Computed values

## La2MnIr3Si4 [C222, orthorhombic], As at the Si position (site 3 of 3), 1 in 12
hybrid DFT (HSE06) results
density of states N(E) averaged over approximately E_F ± 0.4 eV: 0.443 states/eV per atom
spin polarization around the Fermi energy: 0.42 %
net spin magnetisation per cell: 12.07 Bohr magnetons
maximum local spin moment: 4.117 Bohr magnetons

## BaMg4In8 [C2/m], neutral H interstitial, 26-atom cell
DFT-PBEsol results
density of states N(E) averaged over approximately E_F ± 0.4 eV: 0.383 states/eV per atom

## SrInBi2 [P4/mmm, tetragonal], neutral Bi vacancy, 32-atom cell
WC results
density of states N(E) averaged over approximately E_F ± 0.4 eV: 0.475 states/eV per atom

## In2AlBSb4 [P1], neutral In vacancy (site 1 of 2), 32-atom cell
DFT-PBEsol results
density of states N(E) averaged over approximately E_F ± 0.4 eV: 0.253 states/eV per atom

## AgCu2GaS4 [I-42m, tetragonal], Sn at the Ga position, 1 in 4
hybrid DFT (HSE06) results
density of states N(E) averaged over approximately E_F ± 0.4 eV: 0.503 states/eV per atom

## Cu3SbTe4 [Pmn2_1, orthorhombic]
r²SCAN+D4 results
density of states N(E) averaged over approximately E_F ± 0.4 eV: 0.370 states/eV per atom

## VRuRhZn [F-43m]
DFT (r2SCAN) results
density of states N(E) averaged over approximately E_F ± 0.4 eV: 0.479 states/eV per atom

## Hf6N2O [P-31m, trigonal], P at the N position, 1 in 6
DFT-PBEsol results
density of states N(E) averaged over approximately E_F ± 0.4 eV: 0.626 states/eV per atom

## RhCr3S6 [R-3], Zn substituting for Cr (site 2 of 2), 1 in 9
DFT-PBEsol results
density of states N(E) averaged over approximately E_F ± 0.4 eV: 0.470 states/eV per atom
spin polarization around the Fermi energy: 20.77 %
net spin magnetisation per cell: 5.89 Bohr magnetons
maximum local spin moment: 2.423 Bohr magnetons

## WP2 [Cmc21], C substituting for P (5-fold site), 4.17% C
r²SCAN+SOC results
density of states N(E) averaged over approximately E_F ± 0.4 eV: 0.189 states/eV per atom

## rock-salt InAs [Fm-3m, cubic]
DFT-PBEsol results
density of states N(E) averaged over approximately E_F ± 0.4 eV: 0.523 states/eV per atom

## Hf3RhCoCuAl3 [P-6, hexagonal], neutral Hf vacancy, 27-atom cell
r²SCAN+rVV10 results
density of states N(E) averaged over approximately E_F ± 0.4 eV: 0.500 states/eV per atom